Calculated properties

With PW91, we obtain for Zn2SeTe (P-6m2) a density of states within about 0.2 eV of the Fermi energy of 0.229 states/eV per atom and a Fermi-surface average of v_F of 5.003 10⁵ m/s.